Simulation summary

formula  system  theory  remark  thermochemical onset at 0 K [eV]
gas-phase ion-pair formation e⁻ + Hdmae → dmae⁺ (rearranged) + H⁻ + e⁻  parent molecule: 2-dimethylaminoethanol, dmae: 2-dimethylaminoethoxyl radical  r²SCAN-D4//ωB97X-D3(BJ)  not checked against measurements  8.56
gas-phase dissociative electron attachment e⁻ + Ta(NtBu)(NH2)2 → Ta(NtBu)(NH2) + NH2⁻  -  B2GP-PLYP-D3(BJ)//ωB97X-D3(BJ)  not checked against measurements; spin-contaminated  3.92
gas-phase dissociative electron attachment e⁻ + Hf(vinyl)(OMe)3 → Hf(OMe)3 + C2H3⁻  -  B2GP-PLYP-D3(BJ)//ωB97X-D3(BJ)  not checked against measurements  3.17
reaction MoF3Cl(g) + e⁻ → MoF3(g) + Cl⁻(g)  -  PBE0-D3(BJ)//ωB97X-D3(BJ)  not checked against measurements  -0.20
gas-phase dissociative electron attachment e⁻ + In(O)Me → InMe + O⁻  -  ωB97M-V//ωB97X-D3(BJ)  not checked against measurements  1.82
the gas-phase ion-pair formation e⁻ + Si(CH2Ph)Cl3 → SiCl3⁻ + CH2Ph⁺ + e⁻  -  B2GP-PLYP-D3(BJ)//ωB97X-D3(BJ)  not checked against measurements  7.74
gas-phase dissociative electron attachment e⁻ + HfCl(OEt) → HfCl + OEt⁻  -  ωB97M-V//ωB97X-D3(BJ)  not checked against measurements; the spin-orbit correction may lower a closed shell slightly too much  3.76
the gas-phase ion-pair formation e⁻ + TeO2Br2 → TeOBr2⁺ + O⁻ + e⁻  -  CCSD(T)//ωB97X-D3(BJ)  not checked against measurements  10.88
electron-induced dipolar dissociation of gaseous GeF4(OH2) into F⁻ and GeF3(OH2)⁺  -  B2GP-PLYP-D3(BJ)//ωB97X-D3(BJ)  not checked against measurements  9.52
gas-phase dissociative electron attachment e⁻ + MoCl3(PMe3)2 → MoCl3(PMe3)⁻ + PMe3  -  r²SCAN-D4//ωB97X-D3(BJ)  not checked against measurements  -0.55
gas-phase dissociative electron attachment e⁻ + AcOMe → OAc⁻ + CH3  parent molecule: methyl acetate  r²SCAN-D4//ωB97X-D3(BJ)  not checked against measurements  0.33
dissociative ionization of gaseous SiF(OH)2 to SiF(OH)⁺ + OH + 2e⁻ by electron impact  -  ωB97M-V//ωB97X-D3(BJ)  not checked against measurements  13.10